First-principles data

gas-phase formation of WO(OOH)Cl$_{3}$ and HCl from WOCl$_{4}$ and H$_{2}$O$_{2}$ by protonolysis by transition-state theory with Eckart tunneling on r2SCAN-D4//ωB97X-D3(BJ) (remark: the same calculation in ωB97M-V missed its lab check on rates) → log₁₀ of the second-order rate constant (cm³ molecule⁻¹ s⁻¹) in the infinite-pressure limit at 100 °C -15.1, log₁₀ of the second-order rate constant (cm³ molecule⁻¹ s⁻¹) in the infinite-pressure limit at 200 °C -14.9, log₁₀ of the second-order rate constant (cm³ molecule⁻¹ s⁻¹) in the infinite-pressure limit at 300 °C -14.8, log₁₀ of the second-order rate constant (cm³ molecule⁻¹ s⁻¹) in the infinite-pressure limit at 400 °C -14.6
surface reaction hfac(ads) + HCOOH(ads) → Hhfac(ads) + HCOO(ads) on Cu(111), Hhfac: hexafluoroacetylacetone (enol), hfac: hexafluoroacetylacetonate by rev-vdW-DF2 (remark: this method missed its lab check) → activation energy E$_{a}$ (reference: reactants adsorbed separately) 0.04 eV
free-standing Hf$_{0.5}$Zr$_{0.5}$O$_{2}$ slab (parent phase: tetragonal P42/nmc, orientation: (112), cation layers: 8), indexed with a = 3.6 Å, b = 3.6 Å, c = 5.2 Å, alternating Hf/Zr planes, +3% in-plane biaxial strain, unpassivated by r2SCAN+rVV10 (remark: not checked against measurements; it may have no barrier to the lower form; only metastable) → in-plane polar displacement of cations relative to anions at the film centre (magnitude) 0.038 angstrom, magnitude of the out-of-plane cation–anion polar displacement at the film center 0.000 angstrom
gaseous Bi(NMe2) by PBE0-D3(BJ) (remark: a ground state's spin is unsure) → Bi-N bond distance, center to ligand 2.121 angstrom, IAO partial charge of the central Bi atom 0.28 e, QTAIM atomic charge q(Bi) at the central atom 0.44 e
amorphous SiO$_{2}$ with 4.1 Si-CH$_{3}$ groups/nm², C atom (in C7H6O; bonded to H, O and C, and to C of the surface) of reacted benzaldehyde (turned into C8H9O (with CH3 from the slab, on Si)), adsorption density 0.69 nm⁻² by r2SCAN ΔSCF on r2SCAN+rVV10 geometries (remark: its lab check passed, but had no case like this; one small patch, and a learned potential made the glass; other products may be lower) → C 1s XPS binding energy referred to the vacuum level of the surface before adsorption and calibrated to a single measured peak 291.16 eV
OH/H-terminated AlN(10$\bar{1}$0), with one OH per surface Al and one H per surface N, reaction O-H* + Hf(NMe2)4 → O-Hf(NMe2)3* + HNMe2 (first ligand exchange), in-plane supercell area 0.93 nm² by HSE06-D3(BJ)//r2SCAN+rVV10 (remark: not checked against measurements) → pre-reaction adsorption energy, negative when bound -1.40 eV, overall reaction energy, from separated reactants to separated products -1.70 eV, reaction energy at the most stable site found, from separated reactants to separated products -1.95 eV, E$_{rxn}$ with the gaseous product still adsorbed, relative to the separated reactants -2.78 eV, energy needed to release the adsorbed product into the gas phase 1.07 eV
reaction Ir(C2H4)2(Cp)* + O* → Ir(cyclo[CCHCHCHCH])(C2H4)2* + OH* on Ir(211) by r2SCAN+rVV10//rev-vdW-DF2 (remark: the same calculation in rev-vdW-DF2 missed its lab check) → activation energy E$_{a}$ (reference: reactants adsorbed separately) 1.16 eV
diamond cubic Si in Fd$\bar{3}$m, #227, $\mathrm{Zn_{Si}}$, charge 0, spin 1, about C3v symmetry, nucleus: Si with 4 Si at 2.36 to 2.37 Å, 5.94 Å from the atom with the most spin, mean of 6 alike by HSE06 (remark: the ground state is unsure; sensitive to the k-mesh; the isotropic part lacks core polarization) → ²⁹Si HFC A$_{xx}$ (principal value of smallest magnitude) -3.29 MHz, middle principal silicon-29 HFC value by magnitude -3.45 MHz, largest-magnitude principal value of the ²⁹Si hyperfine tensor -10.7 MHz
P42/nmc tetragonal ZrO$_{2}$, Ga on 6.25% of cation sites, compensating O vacancies on 1.56% of O sites, polar-phase (111) in-plane lattice, ε$_{∥}$ = -1%, this phase in its lowest-energy epitaxial orientation, single quasirandom Zr$_{30}$Ga$_{2}$O$_{63}$ supercell by r2SCAN (remark: the same calculation in r2SCAN+rVV10 missed its lab check; functionals disagree widely) → ⟨ε^S⟩, static relative permittivity 61.2, out-of-plane static permittivity at fixed strain, fourfold axis about 55° from the film normal 85.3, lowest principal clamped static permittivity ε^S 18.9, intermediate principal static dielectric constant at constant strain 47.8, largest principal static relative permittivity ε^S 116.9
InGaZnO$_{4}$ in the amorphous phase, O atom (bonded to 1 In, 1 Ga and 2 Zn; 3.94 Å from the defect) at interstitial H (charge -1; as H on metal; nearest metals In at 1.8 Å, In at 2.0 Å, Ga at 2.7 Å, Zn at 2.7 Å and Zn at 3.0 Å) by r2SCAN (remark: not checked against measurements; a learned potential made the glass; usually not the lowest form at this charge; includes a lasting rearrangement of the glass; without the cell's charged background, about 0.2 eV higher per unit of positive charge; with the core hole its sign may differ) → initial-state ΔBE(O 1s) vs. the O mean in the defect-free film 0.27 eV, O 1s binding energy shift without final-state effects, relative to the same atom in the absence of the defect 0.01 eV
bare (100) face of TiN, C atom (bonded to O and 2 C, and to Ti of the surface) of intact adsorbed acetone, adsorption density 0.86 nm⁻² by r2SCAN ΔSCF on r2SCAN+rVV10 geometries (remark: its lab check passed, but had no case like this) → C 1s core-level binding energy (CLBE, Fermi-level reference, aligned to one measured peak) 284.73 eV
electron-impact ion-pair formation from gas-phase AsOBr$_{3}$ giving rearranged AsOBr$_{2}$⁺ and Br⁻ by B2GP-PLYP-D3(BJ)//ωB97X-D3(BJ) (remark: not checked against measurements) → minimum energy thermochemically required for the reaction at 0 K 7.99 eV
amorphous oxide with a metal composition of In:Ga:Zn = 10:1:1, O atom (bonded to 4 In; 2.65 Å from the defect) at an O vacancy (charge +2; the missing O was bonded to 4 In; nearest metals In at 2.3 Å, In at 2.4 Å, In at 2.4 Å, In at 2.8 Å and In at 3.4 Å) by r2SCAN (remark: such values missed their lab check; a learned potential made the glass) → electric quadrupole coupling constant C_Q of the O-17 nucleus 1.89 MHz, asymmetry parameter of the nuclear quadrupole interaction 0.89
gas-phase ion-pair formation e⁻ + Au(CNMe) → Au⁺ + CNMe⁻ (as loosely held pieces) + e⁻, CNMe: methyl isocyanide by PBE0-D3(BJ)//ωB97X-D3(BJ) (remark: not checked against measurements) → minimum energy thermochemically required for the reaction at 0 K 10.65 eV
a 4-atom Sn cluster on Ru(0001), with a quarter layer of O in hcp hollows (2×2), unreacted with the surface by RPBE (remark: the same calculation in r2SCAN+rVV10 missed its lab check) → energy of the heaped or upright form less the flat-lying form 0.42 eV
(100) facet of HfF$_{4}$, top Hf atom (originally bonded to 6 F) carrying 3 hfac (the surface has 3 F fewer), 1.52 nm² slab cell by r2SCAN+rVV10 (remark: a state may be metastable; crowded by its periodic images) → Bader net atomic charge (NAC) of Hf 2.96 e, total Bader charge on the ligands -2.04 e, Hf atom outward displacement 0.19 angstrom, shortest Hf–surface bond length 2.08 angstrom, residual coordination number of the Hf atom to the surface 5